[r²SCAN + Boltzmann transport with a constant mean free path] TiP-type HfAs (P63/mmc), r2SCAN structure (remark: not checked against measurements): transverse orbital magnetoresistance Δρ/ρ (averaged over three axes, with field times mean free path at 100 T nm) = 4.6 %, transverse orbital magnetoresistance Δρ/ρ (averaged over three axes, with field times mean free path at 1000 T nm) = 110 %, longitudinal orbital magnetoresistance Δρ/ρ (averaged over three axes, with field times mean free path at 100 T nm) = 2.6 %, longitudinal orbital magnetoresistance Δρ/ρ (averaged over three axes, with field times mean free path at 1000 T nm) = 38 %
[HSE06 + Boltzmann transport with a constant mean free path] LaNi2Sn2 (P4/nmm), r2SCAN structure (remark: not checked against measurements): transverse orbital magnetoresistance Δρ/ρ (averaged over three axes, with field times mean free path at 100 T nm) = 2.1 %, transverse orbital magnetoresistance Δρ/ρ (averaged over three axes, with field times mean free path at 1000 T nm) = 49 %, longitudinal orbital magnetoresistance Δρ/ρ (averaged over three axes, with field times mean free path at 100 T nm) = 0.75 %, longitudinal orbital magnetoresistance Δρ/ρ (averaged over three axes, with field times mean free path at 1000 T nm) = 11 %
[PBEsol + Boltzmann transport with a constant mean free path] YNiAl2 (Cmcm), r2SCAN structure, axes a < c < b (remark: not checked against measurements): transverse orbital magnetoresistance Δρ/ρ (averaged over three axes, with field times mean free path at 100 T nm) = 0.92 %, transverse orbital magnetoresistance Δρ/ρ (averaged over three axes, with field times mean free path at 1000 T nm) = 24 %, longitudinal orbital magnetoresistance Δρ/ρ (averaged over three axes, with field times mean free path at 100 T nm) = 0.32 %, longitudinal orbital magnetoresistance Δρ/ρ (averaged over three axes, with field times mean free path at 1000 T nm) = 7.5 %
[PBEsol + Boltzmann transport with a constant mean free path] LaPt4In (F-43m), r2SCAN structure (remark: not checked against measurements): transverse orbital magnetoresistance Δρ/ρ (averaged over three axes, with field times mean free path at 100 T nm) = 0.89 %, transverse orbital magnetoresistance Δρ/ρ (averaged over three axes, with field times mean free path at 1000 T nm) = 40 %, longitudinal orbital magnetoresistance Δρ/ρ (averaged over three axes, with field times mean free path at 100 T nm) = 0.62 %, longitudinal orbital magnetoresistance Δρ/ρ (averaged over three axes, with field times mean free path at 1000 T nm) = 32 %
[HSE06 + Boltzmann transport with a constant mean free path] body-centered cubic niobium, r2SCAN structure (remark: not checked against measurements): transverse orbital magnetoresistance Δρ/ρ (averaged over three axes, with field times mean free path at 100 T nm) = 0.17 %, transverse orbital magnetoresistance Δρ/ρ (averaged over three axes, with field times mean free path at 1000 T nm) = 8.9 %, longitudinal orbital magnetoresistance Δρ/ρ (averaged over three axes, with field times mean free path at 100 T nm) = 0.077 %, longitudinal orbital magnetoresistance Δρ/ρ (averaged over three axes, with field times mean free path at 1000 T nm) = 2.7 %
[HSE06 + Boltzmann transport with a constant mean free path] Rh5Ga2As (Pbam), r2SCAN structure, axes c < a < b (remark: not checked against measurements): transverse orbital magnetoresistance Δρ/ρ (averaged over three axes, with field times mean free path at 100 T nm) = 2.0 %, transverse orbital magnetoresistance Δρ/ρ (averaged over three axes, with field times mean free path at 1000 T nm) = 50 %, longitudinal orbital magnetoresistance Δρ/ρ (averaged over three axes, with field times mean free path at 100 T nm) = 1.1 %, longitudinal orbital magnetoresistance Δρ/ρ (averaged over three axes, with field times mean free path at 1000 T nm) = 24 %
[r²SCAN + Boltzmann transport with a constant mean free path] LaPt2B (P6222), r2SCAN structure (remark: not checked against measurements): transverse orbital magnetoresistance Δρ/ρ (averaged over three axes, with field times mean free path at 100 T nm) = 1.4 %, transverse orbital magnetoresistance Δρ/ρ (averaged over three axes, with field times mean free path at 1000 T nm) = 47 %, longitudinal orbital magnetoresistance Δρ/ρ (averaged over three axes, with field times mean free path at 100 T nm) = 0.41 %, longitudinal orbital magnetoresistance Δρ/ρ (averaged over three axes, with field times mean free path at 1000 T nm) = 8.8 %
[HSE06 + Boltzmann transport with a constant mean free path] HfRhSi (Pnma), r2SCAN structure, axes b < a < c (remark: not checked against measurements): transverse orbital magnetoresistance Δρ/ρ (averaged over three axes, with field times mean free path at 100 T nm) = 1.1 %, transverse orbital magnetoresistance Δρ/ρ (averaged over three axes, with field times mean free path at 1000 T nm) = 30 %, longitudinal orbital magnetoresistance Δρ/ρ (averaged over three axes, with field times mean free path at 100 T nm) = 0.46 %, longitudinal orbital magnetoresistance Δρ/ρ (averaged over three axes, with field times mean free path at 1000 T nm) = 13 %
[HSE06 + Boltzmann transport with a constant mean free path] Mg4Rh7P6 (Im-3m), r2SCAN structure (remark: not checked against measurements): transverse orbital magnetoresistance Δρ/ρ (averaged over three axes, with field times mean free path at 100 T nm) = 0.72 %, transverse orbital magnetoresistance Δρ/ρ (averaged over three axes, with field times mean free path at 1000 T nm) = 19 %, longitudinal orbital magnetoresistance Δρ/ρ (averaged over three axes, with field times mean free path at 100 T nm) = 0.38 %, longitudinal orbital magnetoresistance Δρ/ρ (averaged over three axes, with field times mean free path at 1000 T nm) = 8.5 %
[r²SCAN with spin–orbit coupling + Boltzmann transport with a constant mean free path] SrMg (Pm-3m), r2SCAN structure (remark: not checked against measurements): transverse orbital magnetoresistance Δρ/ρ (averaged over three axes, with field times mean free path at 100 T nm) = 1.8 %, transverse orbital magnetoresistance Δρ/ρ (averaged over three axes, with field times mean free path at 1000 T nm) = 34 %, longitudinal orbital magnetoresistance Δρ/ρ (averaged over three axes, with field times mean free path at 100 T nm) = 0.37 %, longitudinal orbital magnetoresistance Δρ/ρ (averaged over three axes, with field times mean free path at 1000 T nm) = 6.6 %
[HSE06 + Boltzmann transport with a constant mean free path] HfNiSi (Pnma), r2SCAN structure, axes b < a < c (remark: not checked against measurements; its Fermi surface is small, so slight doping could change this greatly): transverse orbital magnetoresistance Δρ/ρ (averaged over three axes, with field times mean free path at 100 T nm) = 4.8 %, transverse orbital magnetoresistance Δρ/ρ (averaged over three axes, with field times mean free path at 1000 T nm) = 170 %, longitudinal orbital magnetoresistance Δρ/ρ (averaged over three axes, with field times mean free path at 100 T nm) = 1.5 %, longitudinal orbital magnetoresistance Δρ/ρ (averaged over three axes, with field times mean free path at 1000 T nm) = 18 %
[PBEsol + Boltzmann transport with a constant mean free path] LiCaGe2 (Pnma), r2SCAN structure, axes b < a < c (remark: not checked against measurements): transverse orbital magnetoresistance Δρ/ρ (averaged over three axes, with field times mean free path at 100 T nm) = 0.64 %, transverse orbital magnetoresistance Δρ/ρ (averaged over three axes, with field times mean free path at 1000 T nm) = 22 %, longitudinal orbital magnetoresistance Δρ/ρ (averaged over three axes, with field times mean free path at 100 T nm) = 0.23 %, longitudinal orbital magnetoresistance Δρ/ρ (averaged over three axes, with field times mean free path at 1000 T nm) = 6.5 %
[r²SCAN with spin–orbit coupling + Boltzmann transport with a constant mean free path] La2Cu2In (P4/mbm), r2SCAN structure (remark: not checked against measurements): transverse orbital magnetoresistance Δρ/ρ (averaged over three axes, with field times mean free path at 100 T nm) = 3.2 %, transverse orbital magnetoresistance Δρ/ρ (averaged over three axes, with field times mean free path at 1000 T nm) = 61 %, longitudinal orbital magnetoresistance Δρ/ρ (averaged over three axes, with field times mean free path at 100 T nm) = 1.1 %, longitudinal orbital magnetoresistance Δρ/ρ (averaged over three axes, with field times mean free path at 1000 T nm) = 21 %
[PBEsol + Boltzmann transport with a constant mean free path] Zr2SbP (P63/mmc), r2SCAN structure (remark: not checked against measurements): transverse orbital magnetoresistance Δρ/ρ (averaged over three axes, with field times mean free path at 100 T nm) = 4.8 %, transverse orbital magnetoresistance Δρ/ρ (averaged over three axes, with field times mean free path at 1000 T nm) = 110 %, longitudinal orbital magnetoresistance Δρ/ρ (averaged over three axes, with field times mean free path at 100 T nm) = 2.9 %, longitudinal orbital magnetoresistance Δρ/ρ (averaged over three axes, with field times mean free path at 1000 T nm) = 33 %
[r²SCAN with spin–orbit coupling + Boltzmann transport with a constant mean free path] CaHgSn (P63mc), r2SCAN structure (remark: not checked against measurements): transverse orbital magnetoresistance Δρ/ρ (averaged over three axes, with field times mean free path at 100 T nm) = 6.2 %, transverse orbital magnetoresistance Δρ/ρ (averaged over three axes, with field times mean free path at 1000 T nm) = 180 %, longitudinal orbital magnetoresistance Δρ/ρ (averaged over three axes, with field times mean free path at 100 T nm) = 1.9 %, longitudinal orbital magnetoresistance Δρ/ρ (averaged over three axes, with field times mean free path at 1000 T nm) = 20 %
[LAK + Boltzmann transport with a constant mean free path] TaRhSi (Pnma), r2SCAN structure, axes b < a < c (remark: not checked against measurements): transverse orbital magnetoresistance Δρ/ρ (averaged over three axes, with field times mean free path at 100 T nm) = 2.6 %, transverse orbital magnetoresistance Δρ/ρ (averaged over three axes, with field times mean free path at 1000 T nm) = 98 %, longitudinal orbital magnetoresistance Δρ/ρ (averaged over three axes, with field times mean free path at 100 T nm) = 1.2 %, longitudinal orbital magnetoresistance Δρ/ρ (averaged over three axes, with field times mean free path at 1000 T nm) = 28 %
[r²SCAN with spin–orbit coupling + Boltzmann transport with a constant mean free path] LaGeI (P-3m1), r2SCAN structure (remark: not checked against measurements; without dispersion, so weakly bound layers or chains may lie too far apart): transverse orbital magnetoresistance Δρ/ρ (averaged over three axes, with field times mean free path at 100 T nm) = 1.9 %, transverse orbital magnetoresistance Δρ/ρ (averaged over three axes, with field times mean free path at 1000 T nm) = 81 %, longitudinal orbital magnetoresistance Δρ/ρ (averaged over three axes, with field times mean free path at 100 T nm) = 1.0 %, longitudinal orbital magnetoresistance Δρ/ρ (averaged over three axes, with field times mean free path at 1000 T nm) = 7.6 %
[HSE06 + Boltzmann transport with a constant mean free path] LuRh3C (Pm-3m), r2SCAN structure (remark: not checked against measurements): transverse orbital magnetoresistance Δρ/ρ (averaged over three axes, with field times mean free path at 100 T nm) = 1.1 %, transverse orbital magnetoresistance Δρ/ρ (averaged over three axes, with field times mean free path at 1000 T nm) = 69 %, longitudinal orbital magnetoresistance Δρ/ρ (averaged over three axes, with field times mean free path at 100 T nm) = 0.098 %, longitudinal orbital magnetoresistance Δρ/ρ (averaged over three axes, with field times mean free path at 1000 T nm) = 1.0 %
[PBEsol + Boltzmann transport with a constant mean free path] LiRuIn2 (Fm-3m), r2SCAN structure (remark: not checked against measurements): transverse orbital magnetoresistance Δρ/ρ (averaged over three axes, with field times mean free path at 100 T nm) = 0.40 %, transverse orbital magnetoresistance Δρ/ρ (averaged over three axes, with field times mean free path at 1000 T nm) = 16 %, longitudinal orbital magnetoresistance Δρ/ρ (averaged over three axes, with field times mean free path at 100 T nm) = 0.23 %, longitudinal orbital magnetoresistance Δρ/ρ (averaged over three axes, with field times mean free path at 1000 T nm) = 7.9 %
[r²SCAN + Boltzmann transport with a constant mean free path] Mg2Ni3Si Laves phase, r2SCAN structure (remark: not checked against measurements): transverse orbital magnetoresistance Δρ/ρ (averaged over three axes, with field times mean free path at 100 T nm) = 2.2 %, transverse orbital magnetoresistance Δρ/ρ (averaged over three axes, with field times mean free path at 1000 T nm) = 70 %, longitudinal orbital magnetoresistance Δρ/ρ (averaged over three axes, with field times mean free path at 100 T nm) = 1.2 %, longitudinal orbital magnetoresistance Δρ/ρ (averaged over three axes, with field times mean free path at 1000 T nm) = 33 %
[LAK + Boltzmann transport with a constant mean free path] Zr6PtSb2 (P-62m), r2SCAN structure (remark: not checked against measurements): transverse orbital magnetoresistance Δρ/ρ (averaged over three axes, with field times mean free path at 100 T nm) = 1.1 %, transverse orbital magnetoresistance Δρ/ρ (averaged over three axes, with field times mean free path at 1000 T nm) = 44 %, longitudinal orbital magnetoresistance Δρ/ρ (averaged over three axes, with field times mean free path at 100 T nm) = 0.59 %, longitudinal orbital magnetoresistance Δρ/ρ (averaged over three axes, with field times mean free path at 1000 T nm) = 23 %
[r²SCAN with spin–orbit coupling + Boltzmann transport with a constant mean free path] BaAl2Ge2 (I4/mmm), r2SCAN structure (remark: not checked against measurements): transverse orbital magnetoresistance Δρ/ρ (averaged over three axes, with field times mean free path at 100 T nm) = 2.8 %, transverse orbital magnetoresistance Δρ/ρ (averaged over three axes, with field times mean free path at 1000 T nm) = 91 %, longitudinal orbital magnetoresistance Δρ/ρ (averaged over three axes, with field times mean free path at 100 T nm) = 0.46 %, longitudinal orbital magnetoresistance Δρ/ρ (averaged over three axes, with field times mean free path at 1000 T nm) = 9.6 %
[LAK + Boltzmann transport with a constant mean free path] Au2Ga (Cmc21), r2SCAN structure, axes a < c < b (remark: not checked against measurements): transverse orbital magnetoresistance Δρ/ρ (averaged over three axes, with field times mean free path at 100 T nm) = 4.0 %, transverse orbital magnetoresistance Δρ/ρ (averaged over three axes, with field times mean free path at 1000 T nm) = 97 %, longitudinal orbital magnetoresistance Δρ/ρ (averaged over three axes, with field times mean free path at 100 T nm) = 2.0 %, longitudinal orbital magnetoresistance Δρ/ρ (averaged over three axes, with field times mean free path at 1000 T nm) = 34 %
[PBEsol + Boltzmann transport with a constant mean free path] LaAuAl3 (I4mm), r2SCAN structure (remark: not checked against measurements): transverse orbital magnetoresistance Δρ/ρ (averaged over three axes, with field times mean free path at 100 T nm) = 0.67 %, transverse orbital magnetoresistance Δρ/ρ (averaged over three axes, with field times mean free path at 1000 T nm) = 23 %, longitudinal orbital magnetoresistance Δρ/ρ (averaged over three axes, with field times mean free path at 100 T nm) = 0.23 %, longitudinal orbital magnetoresistance Δρ/ρ (averaged over three axes, with field times mean free path at 1000 T nm) = 7.3 %